DFT results

amorphous In-Ga-Zn-O (In:Ga:Zn = 5:1:6), In atom (neighbours O at 2.05, 2.07, 2.14 and 2.53 Å; nearest metal Ga at 2.83 Å; 1.96 Å from the defect) with the most spin in its sphere at an O vacancy (charge +1; the missing O was bonded to 2 In and 1 Ga; nearest metals Ga at 1.6 Å, In at 2.0 Å, Zn at 3.2 Å, Zn at 3.3 Å and In at 3.3 Å)
functional: r²SCAN
remark: not checked against measurements; a learned potential made the glass; this method's Ga and In couplings were 30 to 70% too small in two measured radicals; the isotropic part lacks core polarization; this form is never the stable one in HSE06
a_iso(¹¹⁵In): 1386 MHz
smallest-magnitude eigenvalue of the In-115 hyperfine matrix: 1297 MHz
¹¹⁵In hyperfine coupling tensor principal component (intermediate in magnitude): 1302 MHz
largest-magnitude principal value of the ¹¹⁵In hyperfine tensor: 1560 MHz

SiO₂/Si₃N₄, Si atom (bonded to 3 O at 1.65 to 1.67 Å and 1 Si at 2.63 Å; 1.4 Å from the defect's centre; 1.8 Å into the amorphous SiO2 from the interface) at an O vacancy (charge 0; 2.7 Å into the amorphous SiO2 from the interface) in a stack
functional: r²SCAN ΔSCF on HSE06 geometries
remark: atoms' shifts narrowly missed their lab check; one small model of the interface; the frozen core made Si's shifts 12% too large in test molecules
Si 2p binding energy shift with respect to the same atom without the defect: -0.77 eV